r²SCAN+rVV10 gives an MFM capacitor at V = 0 (film: Pca21 HfO2 (001), both electrodes: Ti (0001)) (8 cation planes thick, hcp Ti strained to fit the film, abrupt single-domain model, polarization counted from cubic fluorite) (remark: this method missed its lab check; includes any change in the interface's bonding) a change in the electron barrier on polarization switching (pointing away from the electrode minus toward it) of 0.31 eV and an effective screening length of 0.027 Å.
DFT-r2SCAN predicts that an O vacancy with added S near the interface of amorphous HfO2 on amorphous In2O3 (6.5 Å into the amorphous In2O3 from interface 1) (remark: one site in one model; a lower structure may be missing; not checked against measurements) has a passivation reaction energy (negative if exothermic) exchanging atoms with orthorhombic S8 (Fermi level at mid-gap of amorphous In2O3) of 0.26 eV and a passivation reaction energy (negative if exothermic) from H2S, releasing H2 (Fermi level at mid-gap of amorphous In2O3) of 0.54 eV.
DFT-HSE06 predicts that a Ru atom occupying an In lattice site (Ru_In) in bixbyite In2O3 (space group Ia-3) (charge +1, spin 1, on the In site with 6 O at a mean 2.18 Å, about Ci symmetry, nucleus: In with 6 O at 2.12 to 2.29 Å, 3.34 Å from the atom with the most spin, mean of 2 alike) has a net spin on the atom (in its Voronoi cell) of 0.009 electrons, a net s spin on the atom (in its PAW sphere) of 0.005 electrons, a net p spin on the atom (in its PAW sphere) of 0.005 electrons and a net d spin on the atom (in its PAW sphere) of 0.001 electrons.
r²SCAN on HSE06 geometries gives the Zr-Ti pair (Zr_Hf–Ti_Hf) in o-HfO2 (space group Pca21) (charge +1, spin 1/2, about C1 symmetry, nucleus: O with 3 Hf at 2.05 to 2.15 Å, 2.71 Å from the atom with the most spin) (remark: a lower, rearranged state exists; the electron may be partly the host's own) a quadrupole coupling eQVzz/h of ¹⁷O of 0.85 MHz and a net spin on the atom (in its Voronoi cell) of 0.051 electrons.